Within DFT (r2SCAN), NaAgF2 (R-3m) is found to have an elastic shear modulus of 12 GPa and a Young's modulus (Y) of 34 GPa. Within DFT (r2SCAN), rhombohedral strontium osmium oxide SrOs2O6 (R32) is found to have a maximum local magnetic moment of 0.97 Bohr magnetons and a spontaneous magnetization of 0.00 T. Within DFT (r2SCAN), trigonal titanium vanadium sulfide TiV3S4 (P-3m1) is found to have a mass per unit volume of 4.32 g/cc, a ΔE vs. competing phases of 43 meV atom⁻¹ and a cohesive energy per atom of 5.17 eV per atom. Within DFT (r2SCAN), trigonal chromium germanide Cr2Ge (P31m) is found to have a volume of 14.6 Å³/atom. Within AFQMC on cohesion (against r2SCAN), monoclinic Ge2B2O7 (C2/m) is found to have an AFQMC correction to E_coh of -0.01 eV per atom. monoclinic nickel cobalt vanadium oxide NiCoV2O7 (Cc) was studied in r2SCAN+U, where its E_f equals -1.97 eV per atom. Within DFT (r2SCAN), cubic intermetallic MgMn2Zn (F-43m) is found to have a bulk elastic modulus of 68 GPa. Within DFT (r2SCAN), triclinic palladium silver silicide Pd5Ag2Si3 (P-1) is found to have a mass per unit volume of 9.30 g/cc, a ΔE vs. competing phases of 39 meV atom⁻¹, a cohesive energy per atom of 4.50 eV per atom and an electronic density of states at the Fermi level N(E_F) of 0.19 per eV per atom. Within DFT (r2SCAN), tetragonal intermetallic Ca3Ag4Au3 (I4/mmm) is found to have a volume of 23.6 Å³/atom. Within HSE06 fit to orders, cubic actinium nickel manganese oxide Ac2NiMnO6 (Fm-3m) (transition: Curie) is found to have a mean-field estimate of the Curie point from J_ij fitted to HSE06 spin-configuration energies of 520 K, a Curie–Weiss temperature Θ_CW from a spin-model fit to HSE06 energies of magnetic orders of 482 K, a magnon band width W_mag (HSE06 fit to spin configurations) of 255 meV and a spin stiffness D (HSE06, fit to magnetic orderings) of 183 meV Å². monoclinic silver nickel palladium selenide AgNiPd3Se4 (P21) was studied in DFT (r2SCAN), where its mass per unit volume equals 8.14 g/cc, its ΔE vs. competing phases equals 52 meV atom⁻¹, its cohesive energy per atom equals 3.61 eV per atom and its electronic density of states at the Fermi level N(E_F) equals 0.46 per eV per atom. rhombohedral GaAlTeS (R3m) was studied in DFT (r2SCAN), where its electron–phonon contribution to dE_g/dT near 300 K (r2SCAN phonons, no thermal expansion) equals -0.496 meV/K. Within DFT (r2SCAN), TiGeRuO6 (Pc) is found to have an E_f of -2.10 eV per atom. Within DFT (r2SCAN), the (321) surface of PdGeO4 (I41md) (remark: may be polar) is found to have a surface energy per unit area of 1.60 J m-2. Ni5SnO4(BO3)2 (Pnma) was studied in a study of an altermagnet's splitting in HSE06 (with r2SCAN+U's k-mesh correction) (remark: from a coarse k-mesh), where its average altermagnetic spin splitting (HSE06) equals 0.004 eV. trigonal intermetallic Ti2Ni3Bi3 (P-31m) was studied in r2SCAN+rVV10, where its mass per unit volume equals 9.68 g/cc, its cohesive energy per atom equals 4.23 eV per atom and its electronic density of states at the Fermi level N(E_F) equals 0.663 per eV per atom. monoclinic lithium aluminum fluoride Li3AlF6 (C2/m) was studied in r2SCAN0, where its volume equals 9.3 Å³/atom. Within DFT (r2SCAN), hexagonal lithium lanthanum germanide LiLaGe (P-62m) (non-spin-polarized) is found to have a bulk elastic modulus of 53 GPa. rhombohedral bismuth uranium oxide BiUO4(10-11) surface (R-3m) was studied in DFT (r2SCAN), where its surface energy per unit area equals 0.76 J m-2. Within r2SCAN+rVV10, orthorhombic AgTiO(PO4) (Pnna) (non-spin-polarized) is found to have a volume of 12.8 Å³/atom. tetragonal intermetallic FePd2Au (P4/mmm) (pair: Au Pd) was studied in PET-OMATPES, in a cluster expansion on structures that the potential relaxed and DFT didn't, where its order–disorder temperature T_OD from a cluster expansion (CE) of ML-potential energies equals 380 K, its temperature of complete disorder from a cluster expansion fitted to a machine-learned potential equals 400 K, its fraction of antisite defects at 1000 K (ML potential cluster expansion) equals 66.4 % and its cluster-expansion ordering energy based on a machine-learned interatomic potential equals 19 meV atom⁻¹. Within hybrid DFT (HSE06), B1 MnO is found to have a calculated minimum vertical gap between the valence and conduction bands of 3.61 eV, a mass per unit volume of 5.43 g/cc and a ΔE vs. competing phases of 27 meV atom⁻¹. Experimentally, it has a density of 5.364 g/cm³ (manganosite). Within r2SCANh, monoclinic lithium manganese oxide Li7Mn20O40 (Cm) is found to have a calculated band-gap energy of 1.57 eV. orthorhombic zinc sulfide Zn2S3 (Pmn21) was studied in r2SCAN+rVV10, where its volume equals 20.1 Å³/atom.